DFT results

## Rh2AuSn4 (R-3m, no. 166), (01-12)-oriented surface, top layer Rh, then Sn and, on the other side, top layer Sn, then Au
r²SCAN results
avg. surface energy γs: 1.09 J/m^2
average of the principal surface stresses (mean of both faces, tension positive): 0.7 N/m

## LaScSi (I4/mmm, no. 139), (1 0 3)-oriented surface, top layer Sc, then Si and, on the other side, top layer Si, then La
r²SCAN results
avg. surface energy γs: 1.25 J/m^2
average of the principal surface stresses (mean of both faces, tension positive): 0.8 N/m

## La2RuIr3P4 (P-4m2, no. 115), (0 0 1)-oriented surface, top layer La, then Ir and, on the other side, top layer P, then RuIr
r²SCAN results
avg. surface energy γs: 1.43 J/m^2
average of the principal surface stresses (mean of both faces, tension positive): 0.8 N/m

## Sr(XeF2)3(PF6)2 (C2/m, no. 12), (1 0 0)-oriented surface, top layer 2 F (out of 3 F), then 2 Xe and F and, on the other side, top layer 3 F, then F, 2 Xe, F, 2 Xe, F (out of 3 F) and F
r²SCAN+rVV10 results
avg. surface energy γs: 0.29 J/m^2
occupied surface-state energy relative to the VBM: 0.30 eV
average of the principal surface stresses (mean of both faces, tension positive): 0.1 N/m

## BaNd2CoO5 (Immm), (013) surface, ending in O over O and Nd and, on the other side, ending in CoO over O
r²SCAN+U results
avg. surface energy γs: 0.92 J/m^2
average of the principal surface stresses (mean of both faces, tension positive): 2.1 N/m

## Ta4W3Fe (Pmmm, no. 47), (0 1 1)-oriented surface, top layer TaFe, then TaW and, on the other side, top layer TaW, then TaW and TaW
r²SCAN results
avg. surface energy γs: 3.32 J/m^2
average of the principal surface stresses (mean of both faces, tension positive): 2.4 N/m

## ZrCr2 (I4_1/amd, no. 141), (1 0 1)-oriented surface, top layer 3 Cr, then Zr and, on the other side, top layer Zr, then Cr
r²SCAN results
avg. surface energy γs: 2.03 J/m^2
average of the principal surface stresses (mean of both faces, tension positive): 0.0 N/m

## HfFe4Al8 (I4/mmm, no. 139), (1 0 1)-oriented surface, top layer HfFe2Al2, then Al and, on the other side, top layer Al, then Al and Fe2Al2
r²SCAN results
avg. surface energy γs: 1.99 J/m^2
average of the principal surface stresses (mean of both faces, tension positive): 0.8 N/m

## La2Zn2SbAsO2 (P4mm, no. 99), (0 0 1)-oriented surface, top layer a half-occupied layer of Sb, then 2 Zn and, on the other side, top layer a half-occupied layer of Sb, then La
r²SCAN results
avg. surface energy γs: 1.11 J/m^2
average of the principal surface stresses (mean of both faces, tension positive): 1.4 N/m

## Hg2ZnSe3 (Cc, no. 9), (0 0 1)-oriented surface, top layer 2 Se, then Hg2Zn and, on the other side, top layer Se, then Hg2Zn
r²SCAN+rVV10 results
avg. surface energy γs: 0.66 J/m^2
average of the principal surface stresses (mean of both faces, tension positive): 0.0 N/m

## Nb9PdAs7 (P-6, no. 174), (21-30)-oriented surface, top layer NbAs (out of Nb2As), then As and, on the other side, top layer Nb (out of Nb2As), then As
r²SCAN results
avg. surface energy γs: 1.80 J/m^2
average of the principal surface stresses (mean of both faces, tension positive): 0.0 N/m

## Ru2Si3 (Pbcn, no. 60), (1 1 0)-oriented surface, top layer Si, then Si and Si and, on the other side, top layer Si, then Si and 2 Ru
r²SCAN results
avg. surface energy γs: 1.93 J/m^2
average of the principal surface stresses (mean of both faces, tension positive): 0.0 N/m

## La5Ge3 (P6_3/mcm, no. 193), (0001)-oriented surface, top layer 2 La, then La3Ge3 and, on the other side, top layer La3Ge3, then 2 La
r²SCAN results
avg. surface energy γs: 0.78 J/m^2
average of the principal surface stresses (mean of both faces, tension positive): 0.5 N/m

## Ba3Sc2TaO9 (P-3m1, no. 164), (0001)-oriented surface, top layer Ba, then 3 O and, on the other side, top layer Sc, then BaO3
r²SCAN results
avg. surface energy γs: 1.57 J/m^2
average of the principal surface stresses (mean of both faces, tension positive): -0.1 N/m

## TbAg2In (Fm-3m, no. 225), (1 1 1)-oriented surface, top layer a half-occupied layer of Ag, then In and, on the other side, top layer a half-occupied layer of Ag, then Tb
r²SCAN results
avg. surface energy γs: 1.24 J/m^2
average of the principal surface stresses (mean of both faces, tension positive): 1.3 N/m

## Ag2HgSnSeS3 (Cm, no. 8), (1 1 0)-oriented surface, top layer a half-occupied layer of Hg, then Se and, on the other side, top layer a half-occupied layer of Hg, then S
r²SCAN+rVV10 results
avg. surface energy γs: 0.42 J/m^2
average of the principal surface stresses (mean of both faces, tension positive): 0.2 N/m

## Zr2Co12P7 (P-6, no. 174), (12-31)-oriented surface, top layer P, then 2 P and, on the other side, top layer P, then CoP
r²SCAN results
avg. surface energy γs: 1.95 J/m^2
average of the principal surface stresses (mean of both faces, tension positive): 2.1 N/m

## Sc6FeTe2 (P-62m, no. 189), (0001)-oriented surface, top layer Sc3Fe, then Sc3Te2 and, on the other side, top layer Sc3Te2, then Sc3Fe
r²SCAN results
avg. surface energy γs: 1.26 J/m^2
average of the principal surface stresses (mean of both faces, tension positive): 0.7 N/m

## L12 Ni3Pt (Pm-3m, no. 221), (1 0 0)-oriented surface, top layer 2 Ni, then NiPt and, on the other side, top layer NiPt, then 2 Ni
r²SCAN results
avg. surface energy γs: 2.39 J/m^2
average of the principal surface stresses (mean of both faces, tension positive): 2.2 N/m

## Sr4AgZn3 (Pmm2, no. 25), (0 1 0)-oriented surface, top layer Sr2Zn2, then Sr2AgZn and, on the other side, top layer Sr2AgZn, then Sr2Zn2
r²SCAN results
avg. surface energy γs: 0.59 J/m^2
average of the principal surface stresses (mean of both faces, tension positive): 0.4 N/m

## YFe4Al8 (I4/mmm, no. 139), (1 1 0)-oriented surface, top layer 2 Al, then 2 Al and 2 Fe and, on the other side, top layer YFe2, then 2 Al
r²SCAN results
avg. surface energy γs: 2.02 J/m^2
average of the principal surface stresses (mean of both faces, tension positive): 0.7 N/m

## Cu2ZnSiTeS3 (Cm, no. 8), (1 1 -1)-oriented surface, top layer a half-occupied layer of Zn, then S
r²SCAN results
avg. surface energy γs: 0.48 J/m^2
average of the principal surface stresses (mean of both faces, tension positive): -0.2 N/m

## Ca3CoIrO6 (R-3c, no. 167), (10-11)-oriented surface, top layer O, then CaCo and, on the other side, top layer Ca, then O
r²SCAN results
avg. surface energy γs: 1.24 J/m^2
average of the principal surface stresses (mean of both faces, tension positive): 1.1 N/m

## BaIr2In9 (P6/mmm, no. 191), (0001)-oriented surface, top layer 6 In, then BaIr2In3 and, on the other side, top layer BaIr2In3, then 6 In
r²SCAN results
avg. surface energy γs: 0.80 J/m^2
average of the principal surface stresses (mean of both faces, tension positive): 1.4 N/m